According to r²SCAN, orthorhombic Sr₃P₄ [Fdd2] has a ρ_calc of 3.51 g/cm³, an energy above the lowest-energy combination of other phases of -16 meV/atom and an atomization energy per atom of 3.85 eV atom⁻¹. According to HSE, tetragonal Ca₃Al₂O₆ [I4/mmm] has a lattice thermal conductivity along the a axis at 300 K from the Boltzmann transport equation with HSE06 of 8.04 W/m-K, a κ_ph,b (300 K, HSE06 BTE) of 8.04 W/m-K, a lattice thermal cond. κ_latt ∥ c (T = 300 K, HSE06, Boltzmann eq.) of 4.37 W/m-K, a MFP below which phonons contribute 50% of κ_lat at 300 K (HSE06, BTE) of 4.8 nm, an isotropic average of κ_l at 300 K in the absence of isotopic disorder (HSE06 Boltzmann transport calculation) of 6.84 W/m-K and a four-phonon scattering fraction for heat-carrying phonons at 300 K (BTE, HSE06) of 13.5 %. At the r2SCAN+rVV10 level, monoclinic Cs₂SiSe₃ [C2/m] shows a max. principal κ_L (300 K, BTE, r2SCAN) of 0.66 W/m-K. According to HSE06, on the structure from r2SCAN+rVV10, of the electrons alone, at long wavelengths, BaSeO3 [P21/m] has a birefringence Δn calculated with HSE06 of 0.096 and a n_HSE06 of 1.772. At the r2SCAN with the coupling to phonons level, Ba2CuZn [P63/mmc] shows a Sommerfeld constant from r2SCAN with any spin-orbit coupling correction included of 12.13 mJ/(mol K²). According to r²SCAN, orthorhombic Th₂GeSi [Pmc2₁] has a cell volume per atom of 25.1 Å3/atom. At the r2SCAN with the gap of HSE06, with independent particles level, Ba2MnO3 [C2/c] shows an optical constant k of the film at 365 nm of 0.13 and a real part of the film's complex refractive index at 365 nm of 2.46. At the r2SCAN+rVV10 level, the (111) surface of La3SnO [Pm-3m] shows a surface energy σ of 1.12 J m⁻². At the r²SCAN level, rhombohedral TaNi₄Al₃ [R3̄m] shows a ρ_calc of 8.28 g/cm³, an energy above the lowest-energy combination of other phases of 47 meV/atom, an atomization energy per atom of 5.19 eV atom⁻¹ and a total density of states (TDOS) at E_F of 0.52 per eV per atom. According to r2SCAN, from the optical spectrum, D019 Ti₃In [P6₃/mmc] has a Drude plasma frequency of 1.73 eV. According to Boltzmann equation in r2SCAN, with Pb's mass set to 23, triclinic Na₄PbO₄ [P1̄] (temperature: 300, mass of: Pb, mass: 23.0) has an average lattice thermal conductivity at 300 K (BTE, r2SCAN) with the atomic mass of one element changed of 3.13 W/m-K, a lattice thermal conductivity along the most conductive direction at 300 K (BTE, r2SCAN, atomic mass of one element changed) of 3.46 W/m-K, a lattice thermal conductivity along the least conductive direction at 300 K (BTE, r2SCAN, one element's atomic mass modified) of 2.92 W/m-K, a r2SCAN-BTE phonon thermal conductivity anisotropy factor (highest/lowest direction) at 300 K after changing the atomic mass of one element of 1.18, a direction-averaged κ_L at 300 K without isotope scattering (r2SCAN phonon BTE, modified atomic mass for one element) of 3.13 W/m-K and a mean relative phonon linewidth at 300 K (BTE, r2SCAN, one element's mass changed) of 3.11 %. According to r²SCAN, elpasolite Cs₂AgBiCl₆ has a ρ_calc of 4.17 g/cm³, an energy above the lowest-energy combination of other phases of -18 meV/atom and an atomization energy per atom of 3.02 eV atom⁻¹. At the r²SCAN level, MgSn2O3 [Pnma] shows a max. principal κ_L (300 K, BTE, r2SCAN) of 6.34 W/m-K. According to r2SCAN+U, SrMgV(PO4)2 [P-1] has a calculated band gap of 2.86 eV. According to HSEsol, half-Heusler TiPtGe [F-43m] has an electronic dielectric constant of 15.65, a frequency of the softest optical mode at the Brillouin-zone center of 210 cm-1 and a highest phonon frequency at Γ with the non-analytical term correction of 289 cm-1. According to HSE06, intrinsic part, bands filled at 300 K, tetragonal YTe₂ [P4/nmm] has a spin-Hall conductivity (SHC) at the HSE06 level of -26 ħ/e S/cm and an unconventional spin Hall conductivity (HSE06, spin polarisation along the spin flow) of 64 ħ/e S/cm.